First-principles data

1. YAlO3, (11-20) film, about 8 Å thick (on the ordered crystal's own axes), with Se for the outermost O: HSE06@PBE calculated band gap Eg 3.8 eV
2. (10-10) AlNi surface (space group No. 166), 6.2 Å slab: DFT-PBEsol mean distance to the closest neighbouring atom 2.408 angstrom, geometric slab thickness excluding atomic radii 5.242 angstrom, shortest nearest-neighbor distance 2.379 angstrom
3. As5Ga3In2 (space group No. 5): DFT-PBE (remark: doubtful: it includes the strain energy of another functional's geometry) formation energy -0.3 eV/atom
4. HfTa2C3 (space group P2/m): PET-OMat-S (machine-learned potential) formation energy -0.8 eV/atom
5. AlGa4P5 (space group No. 119): DFT-PBEsol transverse elastic wave velocity in the polycrystal 3.683 km s⁻¹, Debye temperature from elastic constants 447.2 K
6. AlN, Sn dopant on an Al site, 1 out of 24: DFT-r2SCAN total spin moment per cell 0.998 Bohr magnetons, maximum spin magnetic moment on a single atom 0.181 Bohr magnetons
7. TaNbN2 (space group Imm2), (100) surface, 4.4 Å film: MACE-MPA-0 (machine-learned potential) surface energy σ 2.6 J/m²
8. Au3Li, film, in (111) orientation,, thickness ≈ 9 Å, Hg substituted for the outermost Au: DFT-PBEsol mean distance to the closest neighbouring atom 2.779 angstrom, vertical height h between the lowest and highest atoms 7.577 angstrom, nearest-neighbour distance from a substitution site to the rest of the slab 2.841 angstrom
9. Ge7Sn (space group No. 160): DFT-PBEsol density of electronic states g(E) within roughly 0.4 eV on either side of the Fermi level 0.076 states/eV per atom
10. Ba2CaO6W (space group No. 87), neutral interstitial F, 30-atom host supercell: DFT-r2SCAN total spin moment per cell 1 Bohr magnetons, maximum spin magnetic moment on a single atom 0.467 Bohr magnetons
11. Co2NiSi6 (space group No. 139): DFT-PBE unit-cell parameter a 3.799 angstrom, lattice parameter c 16.13 angstrom
12. TiTaGe2 (space group Amm2), (010) surface, 4.5 Å film: DFT-PBE density of electronic states g(E) within roughly 0.2 eV on either side of the Fermi level 0.985 states/eV per atom